Simulation summary

Calculations on a neutral vacancy on the Au sublattice ($\mathrm{v_{Au}}$) in V$_2$NiAu (space group P4/mmm) (supercell size: 32 atoms) with r2SCAN yield a near-Fermi-level density of states (DOS, window half-width ≈ 0.4 eV) of 1.005 states/eV per atom.
Calculations on PdTl$_2$Br$_2$Cl$_4$ (space group I4/mmm) with PBEsol yield an atomic volume of 26.2 Å3/atom.
Calculations on MnFe3Co3 (space group R3m) with MEAM (force field) yield a modulus of rigidity (Hill average) of 58.88 GPa, a Young's modulus (Voigt–Reuss–Hill average) of 159.4 GPa, a C11 of 281.9 GPa, a C12 of 137.2 GPa, a C13 of 120.9 GPa and a C33 of 310.3 GPa.
Calculations on W$_2$MoS$_4$Te$_2$ (space group Cm) with PET-OMAD-S+D3(BJ) (machine-learned potential) yield a formation energy of -0.72 eV/atom.
With r2SCAN, we obtain for Ru2Co (space group P-6m2) a calculated bandgap energy of 0.00 eV.
With PBEsol, we obtain for a slab cut parallel to the (010) plane of CrRh$_2$ (thickness ≈ 14 Å, indexed as {10-10} in the underlying hexagonal cell) a work function of 5.11 eV.
With r2SCAN+D3(BJ), we obtain for a P_S center (next to 3 Hf) in trigonal HfS2Se2Ta (space group P3m1) (1 out of 8) a substitution energy E$_{sub}$ of 2.40 eV.
Calculations on Ag$_2$GeSTe$_2$ (space group Cmc2$_1$) with PBEsol yield a wavenumber of the lowest-lying optical phonon at the Brillouin zone centre (negative if imaginary) of 24.61 cm^-1.
Calculations on I substituting for Se (6-fold site) in Sb2Se2Te (space group R3m) (1 in 14) with LDA yield a calculated energy gap between occupied and unoccupied states of 0.000 eV.
With r2SCAN, we obtain for the (110) HfTiAuCu surface (space group P4mm) (4.6 Å slab) a surface energy of 1.75 J m-2.
With HSE06, we obtain for a neutral vacancy on the Pd sublattice ($\mathrm{v_{Pd}}$) in V$_3$Pd$_2$ (space group I4/mmm) (supercell size: 25 atoms) a near-Fermi-level density of states (DOS, window half-width ≈ 0.4 eV) of 0.636 states/eV per atom.
With PBEsol, we obtain for Ni7GaAs2 (space group I4/mmm) (remark: without LO-TO splitting) a highest-frequency Γ mode without LO–TO splitting of 298 cm^-1.